| Crystal | Space group | Case | Method | Remark | Result | experiment |
|---|---|---|---|---|---|---|
| ordered HfTa0.5Nb0.5Ge | No. 71 | - | PBEsol+DMFT | - | largest lasting moment of a d shell in the paramagnet 0.089 μB; largest instantaneous moment of a d shell 1.688 μB; mass enhancement of the quasiparticles 1.022 | - |
| Ni3Si4 | C2/m | (001) surface, 13.5 Å film | r²SCAN | - | mean distance to the nearest neighbour 2.280 Å; distance between the film's outermost nuclei 11.88 Å; shortest distance between two atoms 2.208 Å | - |
| WTa | No. 129 | point defect Nb_Ta, site fraction 1/16 | r²SCAN+SOC | - | density of states within about 0.4 eV of the Fermi level 0.720 states/eV per atom | - |
| Au9Mg2 | No. 12 | (001) facet, thickness t = 6.2 Å | WC | doubtful: it includes the strain energy of another functional's geometry | surface energy 1.56 J/m2 | - |
| ScK2CsP2O8 | No. 164 | point defect Ca_K, site fraction 1/4 | HSE | - | computed widest gap near the Fermi level 5.260 eV; computed gap between filled and empty levels 0.000 eV; largest spin moment on one atom 0.424 μB | - |
| β-W | - | point defect Mg_W (12-fold site), site fraction 1/32 | GGA-PBEsol | - | density of states within about 0.4 eV of the Fermi level 0.486 states/eV per atom | - |
| ordered Ta0.5Nb0.5Co3 | No. 123 | - | MACE-MPA-0 (machine-learned potential) | - | volume 12.2 Å³/atom | - |
| Al2ZnSiN4 | No. 121 | - | SG4 | - | computed band gap 3.12 eV | - |
| Al3GaLa | No. 107 | (100) facet, thickness t = 10.6 Å | r²SCAN | - | mean distance to the nearest neighbour 2.728 Å; distance between the film's outermost nuclei 8.913 Å; shortest distance between two atoms 2.519 Å | - |
| Ni7Nb6 | - | slab model of the (10-11) surface, ~8 Å thick, outermost Nb replaced by Ta | GGA-PBEsol | - | computed band gap 0.00 eV | - |
| ordered Ba2VSe2.5S1.5 | No. 1 | - | HSE | - | net magnetic moment 0.14 μB/atom | - |
| Ti3GaO | Cmcm | - | DFT-LDA | doubtful: it includes the strain energy of another functional's geometry | formation energy -1.56 eV/atom | - |
| Ta6GaSb | Pm-3 | - | r²SCAN | - | lattice constant a 5.223 Å | - |
| SnGeSi2Se8 | C2 | neutral Sn vacancy, 48-atom cell | DFT-LDA | - | net spin moment of the cell 2 μB; largest spin moment on one atom 0.561 μB | - |
| Ir6YGe3Si | No. 187 | point defect Si_Ge^{0}, supercell size: 33 atoms, reference: pure elements | HSE | doubtful: it includes the strain energy of another functional's geometry | formation energy -0.83 eV | - |
| ordered Hf3Ta2Al0.5Ga0.5C2 | No. 8 | - | MACE-MPA-0 (machine-learned potential) | - | shear modulus (Hill average) 63.60 GPa; Young's modulus (Hill average) 168.0 GPa; highest zone-centre vibration of the computed cell 575.0 cm⁻¹; energy of mixing from Hf3Ta2AlC2 and Hf3Ta2GaC2 in the P3m1 structure 1.574 meV/atom; Poisson's ratio (Hill average) 0.321; longitudinal speed of sound in a polycrystal 4.404 km/s | - |
| SnCdK2 | No. 63 | point defect Al_Cd, site fraction 1/8 | r²SCAN | doubtful | net spin moment of the cell 0.011 μB; largest spin moment on one atom 0.008 μB | - |
| InFeHf2 | No. 123 | (110) facet, thickness t = 6.4 Å | mBEEF | - | work function 4.13 eV | - |
| Sn3Ge5C2 | Imm2 | (010) surface, 7.7 Å film | HSE | - | computed band gap 0.00 eV | - |
| Pb7S5SeTe | Imm2 | - | HSE | doubtful: it includes the strain energy of another functional's geometry | formation energy -0.52 eV/atom | - |
| NiZrGe | No. 129 | (100) facet, thickness t = 13.3 Å | HSEsol | - | density of states within about 0.2 eV of the Fermi level 0.508 states/eV per atom | - |
| Si2S | No. 11 | - | BEEF-vdW | - | volume 22.6 Å³/atom | - |
| CuAsSe2 | No. 33 | - | GGA-PBEsol | without LO-TO splitting | highest zone-center phonon frequency 232 cm-1 | - |
| PdNi4S8 | F-43m | (001) surface, 4.7 Å film | GGA-PBEsol | - | electron affinity 5.26 eV | - |
| Sr2Pd2Ag | P4/mbm | - | r²SCAN+SOC | doubtful | density of states within about 0.2 eV of the Fermi level 0.471 states/eV per atom | - |
| Al4Cu5Ni | No. 8 | (010) facet, thickness t = 6.1 Å | GGA-PBEsol | - | work function 4.67 eV | - |
| SrI2 | No. 61 | - | GGA-PBEsol | - | formation energy -1.91 eV/atom | formation enthalpy = -558.1 kJ/mol, or -1.928 eV/atom (298 K) |
| Cu2NiLa | No. 160 | (11-20) facet, thickness t = 8.2 Å | DFT-LDA | - | work function 3.68 eV | - |
| AlIn2P3 | No. 20 | - | HSE | - | computed widest gap near the Fermi level 2.218 eV; computed gap between filled and empty levels 2.218 eV | - |
| Ni3Fe2Mn5 | No. 123 | (110) facet, thickness t = 4.0 Å | GGA-PBEsol | - | work function 4.26 eV | - |
| ZnMn4Ta | No. 216 | point defect Mn_Zn^{0}, 24-atom simulation cell | GGA-PBEsol | doubtful | mean outward shift of the defect site's first shell of neighbours -0.005 Å; largest shift of a host atom 0.013 Å | - |
| In5TlS6 | No. 11 | point defect Ga_Tl, site fraction 1/4 | HSE | - | computed widest gap near the Fermi level 1.753 eV; computed gap between filled and empty levels 1.753 eV | - |